Computed values

[PBEsol] H_i at the θ-CuAl₂ (112)[11̄0] STGB, solute concentration per unit boundary area: 1.21 nm⁻² (remark: not checked against measurements; may include another fault beside the boundary; a lower structure may exist): ΔE_seg, most stable site, referenced to the like site in bulk CuAl₂ (negative for binding) = -0.10 eV